Computed values

- tetragonal Ag2Au in I4/mmm, Cu incorporated on the Ag sublattice, 1 in 18: DFT-r2SCAN density of states within about 0.4 eV of the Fermi level 0.267 states/eV per atom
- trigonal ScYSb2 (11-20) surface in P-3m1, 12.6 Å film: r²SCAN+SOC density of states within about 0.2 eV of the Fermi level 0.133 states/eV per atom